DFT results

SnGe [P3m1, No. 156], neutral missing tin atom (site 1 of 3), 24-atom cell; DFT (r2SCAN); near-Fermi-level density of states (DOS, window half-width ≈ 0.4 eV) 0.221 states/eV per atom
FeAl6 [Cmcm, No. 63]; PBEsol+U; near-Fermi-level density of states (DOS, window half-width ≈ 0.4 eV) 0.331 states/eV per atom
NbMo3N4 [P-6m2, No. 187], neutral missing molybdenum atom (site 2 of 2), 32-atom cell; DFT (r2SCAN); near-Fermi-level density of states (DOS, window half-width ≈ 0.4 eV) 0.345 states/eV per atom
ThFePb [P-62m, No. 189]; DFT (PBEsol); near-Fermi-level density of states (DOS, window half-width ≈ 0.4 eV) 1.159 states/eV per atom; spin polarization around the Fermi energy -42.28 %; maximum site-projected spin moment 1.083 Bohr magnetons
WTaO4 [P-421m], Cl substituting for O (next to 2 Ta and 1 W), 1 in 16; r2SCAN+rVV10; near-Fermi-level density of states (DOS, window half-width ≈ 0.4 eV) 0.315 states/eV per atom
Hf2TeSe3 [P-3m1, No. 164]; DFT (LDA); near-Fermi-level density of states (DOS, window half-width ≈ 0.4 eV) 0.181 states/eV per atom
Ag3Zn3Sn2 [Pm, No. 6], under -0.5% of biaxial strain in the (010) plane (on the ordered crystal's own axes); DFT (PBEsol); near-Fermi-level density of states (DOS, window half-width ≈ 0.4 eV) 0.302 states/eV per atom
TiNbAlC [P-6m2, No. 187], tin on the aluminum site (next to 6 Al and 6 Ti), 25% Sn; WC; near-Fermi-level density of states (DOS, window half-width ≈ 0.4 eV) 0.367 states/eV per atom
In5AlN2Sb4 [Pm, No. 6]; r2SCAN+D3(BJ); near-Fermi-level density of states (DOS, window half-width ≈ 0.4 eV) 0.148 states/eV per atom
rock-salt tin monophosphide; DFT (PBE) (remark: doubtful); near-Fermi-level density of states (DOS, window half-width ≈ 0.4 eV) 0.321 states/eV per atom
NbMoS2Se2 [P-6m2], neutral Mo vacancy, 24-atom cell; DFT (r2SCAN); near-Fermi-level density of states (DOS, window half-width ≈ 0.4 eV) 0.670 states/eV per atom
CoNi5Cu2 [Pm, No. 6]; DFT (PBEsol); near-Fermi-level density of states (DOS, window half-width ≈ 0.4 eV) 1.175 states/eV per atom; spin polarization around the Fermi energy -62.41 %; maximum site-projected spin moment 1.742 Bohr magnetons; mixing energy relative to Ni3Cu and Co3Cu in the R-3m structure 3.330 meV per atom